Computed values

Calculations on BaCdSbH in P4/nmm with r2SCAN+rVV10 yield a bulk modulus of 37 GPa. Calculations on K2CdNp3O12 in P-1 with r2SCAN+U yield a VBM offset between the two spin channels of 0.03 eV and a fully spin-polarised energy range at the bottom of the conduction band of 0.01 eV. Calculations on Ca2Fe5B4 in Fmmm with DFT-r2SCAN yield a Ca-3d N(EF) per eV per Ca atom of 0.17, a Fe-3d N(EF) per eV per Fe atom of 0.64 and a B-2p N(EF) per eV per B atom of 0.13. Calculations on LiFeSiO4 in Pc with r2SCAN+U yield an E_f of -2.40 eV/atom. With DFT-HSE06, we obtain for LaCe2Y3S6 in C2/m a computed band gap of 0.00 eV. With DFT-r2SCAN, we obtain for CaMg11Al in C2/m a reflectivity (450 nm) of 85 %, a reflectivity (550 nm) of 84 %, a reflectivity (633 nm) of 84 % and a reflectivity (650 nm) of 84 %. With DFT-r2SCAN, we obtain for Li6Gd2UN6 in P-31m an electron effective mass of 3.40 m₀. Calculations on the 99Ru Mössbauer effect in Fe4RuIr3 in I4/mmm with DFT-r2SCAN yield a Ru isomer shift relative to Ru metal of -0.24 mm/s, a Ru quadrupole coupling constant of 0.01 mm/s, an EFG Vzz (Ru) of 0.093 ×10²¹ V/m² and a η of the EFG at Ru of 0.00. Calculations on HfNbMo in Amm2 with DFT-r2SCAN yield a Hf-5d N(EF) per eV per Hf atom of 0.87, a Nb-4d N(EF) per eV per Nb atom of 0.77 and a Mo-4d N(EF) per eV per Mo atom of 0.66. With DFT-r2SCAN, we obtain for Y2Ni4PtGe3 in P-4m2 a real part ε1 of the complex permittivity for 633 nm light of -5.2 and an optical dielectric constant (imaginary part, 633 nm) of 17. Calculations on CaB2S4 in P2_1/c with DFT-r2SCAN yield an elastic shear modulus of 28.3 GPa, a modulus of elasticity of 71.7 GPa, a Poisson's ratio of 0.27, a ρ of 2.51 g/cm^3, an inverse volume compressibility of 50.0 GPa and a universal anisotropy index A^U of 1.2. With DFT-r2SCAN, we obtain for CrNi9Zn2 in P4/mmm a Cr 3d electron count per atom (filled states) of 5.1, a centroid of the occupied Cr 3d PDOS (EF = 0) of -2.59 eV, a Ni 3d electron count per atom (filled states) of 8.9, a centroid of the occupied Ni 3d PDOS (EF = 0) of -2.01 eV, a Zn 3d electron count per atom (filled states) of 10 and a centroid of the occupied Zn 3d PDOS (EF = 0) of -7.26 eV. Calculations on Ba3Sr2Sb3 in P6_3/mcm with r2SCAN+rVV10 yield a Bader volume averaged over Ba sites of 33.6 Å3, a Bader volume averaged over Sr sites of 22.4 Å3 and a Bader volume averaged over Sb sites of 54.5 Å3. With DFT-r2SCAN, we obtain for Y3Zn3In2 in Cmcm a Bader volume averaged over Y sites of 18.2 Å3, a Bader volume averaged over Zn sites of 23.6 Å3 and a Bader volume averaged over In sites of 28.4 Å3. Calculations on Bi2MnRhO8 in Cmmm with DFT-r2SCAN yield a Drude plasma frequency of 2.35 eV, a Fermi-surface rms average of vF of 3.49 ×10⁵ m/s, a resistivity–mean free path product (ρλ) of 34.8 ×10⁻¹⁶ Ω m², an ωp,min of 1.70 eV, a Drude plasma energy (maximum over directions) of 3.27 eV and a resistivity–mean free path product along the best axis of 18.1 ×10⁻¹⁶ Ω m². With DFT-HSE06, we obtain for NH4MnF3 in Pnma a computed min. direct gap of 5.46 eV.